Computed values

DFT (r2SCAN) run on cubic Y2O3 (Ia-3), Y-site Si next to an interstitial H atom, charge +2, C1 symmetry, atom: the defect's H, with 1 O and 3 Y as neighbours finished: highest single-atom vibrational wavenumber with all other atoms frozen = 3203 cm⁻¹, ν̃_E (intermediate-stiffness axis, all other atoms fixed) = 925 cm⁻¹, Einstein-oscillator wavenumber ν̃_E for one atom vibrating along its axis of smallest force constant in an otherwise rigid lattice = 886 cm⁻¹
ωB97M-V/SMD//B3LYP-D4 with no outer waters run on aqueous conversion of [AsO(C6H4O2)]⁻ (trigonal pyramidal, singlet, ligand bound by 2 phenolic O) to [As(C6H4O2)(OH)2]⁻ (seesaw, singlet, ligand bound by 2 phenolic O), balanced by liquid water; ligand, in any protonation state: catecholate (remark: not checked against measurements) finished: standard Gibbs energy change at 25 °C = 16.2 kJ mol⁻¹
PBEsol on HSE06 geometries run on sinoite (Si2N2O), Si-site B next to N-site C, charge -1, spin 1/2, about C1 symmetry, nucleus: Si with 1 O at 1.63 Å, 2 N at 1.72 to 1.75 Å and 1 C at 1.81 Å, 1.81 Å from the atom with the most spin (remark: the isotropic part lacks core polarization) finished: A_iso(²⁹Si) = 35.9 MHz, axial component b of the ²⁹Si hyperfine tensor (A∥ = a + 2b) = -1.79 MHz
r2SCAN+rVV10 run on antiparallel bilayer of H-WTe2 on GaS with its upper layer shifted 1/6 of the cell's long diagonal from AbbA AcA stacking, letters from the bottom, anions uppercase, strained to a common lattice, AbbA BaB reached at 1/3 (remark: not checked against measurements) finished: energy with respect to the AbbA BaB stacking configuration = 45.07 meV per unit cell, perpendicular distance between facing atomic planes of neighbouring layers = 3.755 Å, electrostatic potential offset between vacuum plateaus (top minus bottom) = -14.9 mV
rev-vdW-DF2 run on Al(CH3)3 adsorbed on Al/Ir-terminated IrAl(110) precovered with 2.9 PF3 per nm², 1.02 nm² cell (remark: this method missed its lab check on clean surfaces; a bond is so stretched that an adsorbate may be little more than its pieces; an adsorbed state may be short-lived) finished: adsorption energy ΔE_ads (exothermic negative) = -1.41 eV, change in adsorption energy relative to the clean surface (positive = weaker binding) = 0.40 eV
DFT (r2SCAN) run on heavily doped Si (Fd-3m) with V substituting for 1.56% of the host atoms (7.7×10²⁰ cm⁻³), neutral dopants arranged periodically, fixed undoped r2SCAN cell, without spin-orbit interaction (remark: not checked against measurements; its carriers are neither clearly free nor bound; the valence band edge is ill-defined) finished: energy shift on doping of the lowest component of the split valence band maximum in the minority-spin channel = -0.559 eV, host VBM character of the lowest VBM-derived minority-spin level = 10 %, doping-induced valence-band-edge shift ΔEv for the second-lowest split component (minority spin) = 0.042 eV, spectral weight of the second-lowest-energy component of the split valence band maximum in the minority-spin channel = 84 %
r2SCAN+rVV10//rev-vdW-DF2 run on CH2C(CH)NH adsorbed on Al/Cu-terminated θ-CuAl2(101) (remark: the same calculation in rev-vdW-DF2 missed its lab check; a pose that displaces a surface atom is lower) finished: ΔE_form with CH4, NH3 and H2 gases as the energy reference = 3.67 eV
detailed balance with unit sticking on rev-vdW-DF2 run on EtCpH adsorbed on Rh(100), EtCpH: 1-ethylcyclopentadiene (remark: this method missed its lab check on binding energies) finished: log10 k_des (s⁻¹) at 200 °C = -9.9, log10 k_des (s⁻¹) at 300 °C = -4.9, log10 k_des (s⁻¹) at 400 °C = -1.4
r2SCAN+rVV10 run on SiH3(NiPr2) adsorbed on Si(111), with one Cl on each top Si atom, coverage 0.87 per nm², intact (remark: the gap nearly closes, so it's sensitive to the cell and method) finished: d_min(H_ads···Cl_surf), nonbonded = 2.97 Å
rev-vdW-DF2 run on Au6 cluster adsorbed on clean InP(110), minimum-energy configuration found, non-reacted with the surface (remark: the same calculation in r2SCAN+rVV10 missed its lab check; rests on an intact structure that is metastable against reacting with the surface; the flat form isn't level) finished: cluster binding energy per atom vs. separated adatoms on the surface (positive = bound) = 0.55 eV, formation energy per metal atom (reference: bulk metal) = 0.46 eV, Eb/n relative to isolated gas-phase atoms (positive = bound) = 2.91 eV, dissociation energy into adsorbed 4-atom and 2-atom clusters = 0.26 eV, dissociation energy into adsorbed 3-atom and 3-atom clusters = 0.36 eV
hybrid DFT (HSE06) run on wurtzite ZnO (P63mc), Pd on Zn's site, charge -1, spin 1/2, about Cs symmetry, nucleus: O with 3 Zn at 1.90 to 1.91 Å, 2.61 Å from the atom with the most spin finished: smallest-magnitude principal value of the ¹⁷O hyperfine tensor = -0.96 MHz, ¹⁷O A-tensor eigenvalue of intermediate magnitude = -1.03 MHz, principal component of A(¹⁷O) with the largest absolute value = -5.37 MHz, core correction A1c to the ¹⁷O Fermi-contact hyperfine coupling = 0.79 MHz
rev-vdW-DF2 run on amorphous SiO2 with 4.1 OH/nm², band of the Si-O stretch of O bonded to Hf and Si (the lower in wavenumber of 2 such; one mode per cell) at the reacting site after the step O-H* + O-Hf(OH)3* → (O)2Hf(OH)2* + H2O (earlier: HfCl4 binds at O-H and loses Cl as HCl, then H2O replaces the grafted group's Cl with OH, releasing HCl (three times)), 1.5 nm² supercell (remark: one small patch, and a learned potential made the glass; the product may have lower forms) finished: ⟨d⟩ of the stretching bonds = 1.614 Å
DFT (PBEsol) run on Co (Fm-3m), atomic oxygen adsorbed on the (111) surface, O in an hcp site at the close-packed B-type step (triangular microfacet) of unreconstructed vicinal (332), coordinated to 1 step-edge Co and 2 terrace Co, terrace width 11.3 Å, one O per 7.3 Å of step (remark: not checked against measurements; on a coarse k-mesh; may be a saddle) finished: energy relative to the most stable step site = 0.31 eV
ωB97M(2) with measured sublimation enthalpies run on reaction Ir(hfac)(CO)2(g) + 3/4 AlH3(N(CH3)3)(g) → Ir(s) + 3/4 AlH2(hfac)(g) + 1/2 CF3CHO(g) + 3/4 N(CH3)3(g) + 1/8 C2H4(g) + 2 CO(g), hfac: hexafluoroacetylacetonate (remark: the same calculation in ωB97M-V missed its lab check) finished: reaction enthalpy at 298 K = 0.70 eV
DFT (PBEsol) run on Ge diffusion along the coincidence interface of Ir(111) with O-terminated α-quartz SiO2(0001), 13:4 coincidence cell, rotation angle 13.9°, SiO2 strained by -0.4% and -0.4% (remark: the same calculation in r2SCAN missed its lab check; an idealized interface; metastable, as the host can rebuild around the defect) finished: Ge interstitial(cy) energy relative to the Ge ground-state configuration there = 0.00 eV
HSE06-D3(BJ)//r2SCAN+rVV10 run on hydroxylated α-Al2O3(0001) slab carrying 15.3 bridging OH groups per square nanometre, reaction O-H* + Zr(OMe)4 → O-Zr(OMe)3* + MeOH (first ligand exchange), 1.37 nm² surface cell finished: lowest unoccupied orbital energy of the slab on the vacuum scale after the step, once any gaseous product has left = -0.94 eV
DD-PBE0 on HSE06 geometries run on wurtzite GaN (P63mc), B on Ga's site next to Fe on Ga's site, charge 0, spin 5/2, about C1 symmetry, nucleus: Ga with 4 N at 1.94 to 1.95 Å, 3.17 Å from the atom with the most spin (remark: the isotropic part lacks core polarization) finished: ⁶⁹Ga isotropic hyperfine coupling = 6.92 MHz, Ga-69 dipolar hyperfine constant A_dip (A∥ = A_iso + 2A_dip) = 1.11 MHz
r2SCAN+rVV10 run on (001) surface of hydroxylated monoclinic ZrO2, 7.5 bridging OH groups per nm², following adsorption of 5.6 HCl per nm², surface unit cell of 1.07 nm² (remark: a rebuilt layer, which a real surface needn't reach; from a provisional projection) finished: mean ICOHP of the intact O–Zr back bonds before modification, for surface O bonded to 1 H of the added atoms = -4.97 eV, avg. ICOHP (O–Zr back bonds, intact), after modification, surface O bound to 1 added H = -3.35 eV
DFT (r2SCAN) run on (Sc, H)-codoped ZrO2 in the antipolar Pbca structure (6.25% cation and 3.12% anion substitution, respectively), fully relaxed, single Zr30Sc2O62H2 SQS (remark: not checked against measurements) finished: shortest axis of the pseudocubic unit cell = 5.041 Å, intermediate edge length of the pseudocubic cell = 5.100 Å, largest pseudocubic lattice parameter = 5.259 Å
r2SCAN molecular dynamics run on initially bare Mo(110), then modified (added H: 1.2 per nm²), recoil ejection of MoH from the surface, kick along the outward normal to the group MoH as a whole with ligands that it shared with its neighbours, which has 10 Mo-Mo and 2 H-Mo bonds to the surface and whose Mo lies 1.11 Å below the highest atom, 0.84 nm² cell at 0 K, one trajectory after a recoil of 7.852 eV finished: outgoing angle θ_out measured from the normal as the Mo gets clear of the surface = 7 °, surface-parallel component of the Mo kinetic energy at escape = 0.00 eV, kinetic energy of the substrate when Mo clears the surface = 0.19 eV, displacement of the most displaced slab atom as the molybdenum atom clears the surface = 0.50 Å
rev-vdW-DF2 run on Al(111) (clean surface), ordered monolayer of the thiol C10H5F17S (R-SH → RS* + ½ H2, R = 1H,1H,2H,2H-perfluorodecyl), coverage 2.42 molecules nm⁻², 1 per surface cell (remark: this kind of calculation missed its lab check; such tilts were far too large) finished: chain tilt angle from the surface normal = 54 °
rev-vdW-DF2 run on hydroxylated hexagonal La2O3(0001), with 10.0 OH per nm², band of the O-H stretch of weakly hydrogen-bonded OH bonded to Hf and two La (one mode per cell) at the reacting site before the step O-H* + O-HfCl3* → (O)2HfCl2* + HCl (earlier: HfCl4 binds at O-H and loses Cl as HCl), 1.2 nm² cell (remark: one of several forms of this termination) finished: ⟨d⟩ of the stretching bonds = 0.980 Å
TASK on r2SCAN geometries run on α-Ga2O3 (R-3c) with a 3.12% Zr fraction on the Ga sublattice (1.3×10²¹ cm⁻³), neutral dopants arranged periodically, fixed undoped r2SCAN cell, without spin-orbit interaction (remark: the same calculation in HSE06 missed its lab check) finished: calculated band gap change of the undoped host at the same electron concentration in a jellium background = -0.036 eV, electron optical mass in the jellium-doped pure host at equal carrier density = 0.445 m₀, unscreened plasma frequency of the undoped host with the same number of electrons in a jellium background = 2.00 eV
DFT (r2SCAN) run on amorphous phase of In-Ga-Zn-O with 1:4:1 cation stoichiometry, Zn atom (bonded to 5 O; 3.35 Å from the defect) at interstitial H (charge -1; as H on metal; nearest metals Ga at 1.6 Å, Ga at 1.6 Å, Ga at 2.5 Å, Ga at 3.1 Å and Ga at 3.3 Å) (remark: such values missed their lab check; a learned potential made the glass; usually not the lowest form at this charge; includes a lasting rearrangement of the glass; the sign means little, as η is near 1) finished: ⁶⁷Zn C_Q = -14.1 MHz, electric field gradient asymmetry parameter = 0.93
DD-PBE0 on HSE06 geometries run on rutile (TiO2), Ti-site Ir, charge +2, spin 3/2, about D2h symmetry, nucleus: O with 3 Ti at 1.93 to 2.00 Å, 3.5 Å from the atom with the most spin, mean of 4 alike (remark: the sign means little, as η is near 1) finished: eQV_zz/h at the ¹⁷O nucleus = 1.27 MHz
r2SCAN+rVV10 on r2SCAN geometries run on Fe_i in amorphous HfO2, averaged over the lowest-energy site in each cell (remark: not checked against measurements; a learned potential made the glass; charge or spin leaves the guest in some cells) finished: transition level ε(0/+) measured from the VBM = 3.47 eV, transition level ε(-/0) measured from the VBM = 3.84 eV
hybrid DFT (HSE06) run on oxygen vacancy near the Al2O3/In0.5Ga0.5As(110) interface, 3.3 Å into the amorphous Al2O3 from interface 2, the lower (110) face of In0.5Ga0.5As against Al2O3, at a site bonded to 3 Al, Fermi level at the VBM of In0.5Ga0.5As, against O2 molecules (remark: one site in one model; not checked against measurements) finished: ΔHf (q = 0) = 6.34 eV
r2SCAN-D4//ωB97X-D3(BJ) run on gas-phase ligand exchange between Sn(CH3)Cl3 and Al(CH3)3 to form Sn(CH3)2Cl2 and Al(CH3)2Cl (remark: not checked against measurements) finished: heat of reaction ΔH at 298 K = -82.5 kJ mol⁻¹
DFT (r2SCAN) run on vacant Ga site near the interface of pseudomorphic Al0.5Ga0.5N on GaN(0001), 4.2 Å into GaN from interface 2, N-face GaN (000-1) / Al0.5Ga0.5N, 4-fold N coordination (remark: one site in one model; the defect moves or rebonds away from this site; the same calculation in HSE06 missed its lab check) finished: effective correlation energy U for defect charge q = +3 = 0.74 eV
r2SCAN+rVV10//rev-vdW-DF2 run on SiH3Cl adsorbed on the Si-terminated (112) surface of tetragonal WSi2 precovered with Si at 9.6 nm⁻², 1.24 nm² surface supercell (remark: the same calculation in rev-vdW-DF2 missed its lab check on clean surfaces) finished: adsorption energy ΔE_ads (exothermic negative) = -0.57 eV, change in adsorption energy relative to the clean surface (positive = weaker binding) = -0.23 eV
vdW-DF2 run on ruthenocene on a pristine IrO2(110) surface, molecular adsorbate, areal density 0.83 nm⁻² (remark: partly dissociated, with a bond stretched by over 18%; distant slab atoms move, so it may depend on the cell's size; the thin slab distorts) finished: d_min(Ru_ads-Ir_surf) = 2.52 Å
DFT (r2SCAN) run on Pd2Si (P-62m), Co diffusing by the vacancy mechanism, Pd-site substitutional–vacancy pair, vacancy also on the Pd site (remark: not checked against measurements; a lower path may be missing; activation energies built on it missed their lab check) finished: barrier to migration parallel to the (001) plane = 1.08 eV, upper bound on the migration barrier for three-dimensional diffusion = 1.13 eV, E_saddle,max (solute hops) − E_min (solute–vacancy pair) = 1.07 eV